Computed values

GaAlN2 (P3m1) (+3% biaxial strain in the (0001) plane) was studied in GLLB-SC, where its harmonic mean of the directional hole effective masses equals 0.664 m0.
Within DFT-PBE, defect chalcopyrite ZnGa₂Se₄ (I-4, No. 82) (+2% biaxial strain in the (001) plane, other dimensions held) is found to have a harmonic mean of the directional hole effective masses of 0.311 m0.
Mg3ZnO4 (Cmmm) (-0.8% uniaxial strain along [010]) was studied in LAK (remark: doubtful), where its harmonic mean of the directional hole effective masses equals 1.605 m0.
Within DFT (LDA), Hf₂SSe₃ (P3m1, No. 156) (+2.4% uniaxial strain along [11-20], other dimensions held) (remark: doubtful: the gap is so narrow that the bands may be inverted) is found to have a harmonic mean of the directional hole effective masses of 0.235 m0.
Ge5Si9 (R3m) (-1.5% uniaxial strain along [0001]) was studied in DFT (LDA), where its harmonic mean of the directional hole effective masses equals 0.174 m0, its ΔE vs. the undeformed cell equals 2.495 meV/atom and its uniaxial stress (+ tensile, − compressive) equals -2.588 GPa.
Within LAK, InB₃O₆ (C2, No. 5) is found to have a harmonic mean of the directional hole effective masses of 2.646 m0.
Within DFT-r2SCAN, kyanite (Al₂SiO₅) is found to have a harmonic mean of the directional hole effective masses of 2.407 m0.
Within DFT-PBE, Ca₂AlNbS₆ (calcium aluminum niobium sulfide) (R3, No. 146) (remark: doubtful) is found to have a harmonic mean of the directional hole effective masses of 0.680 m0.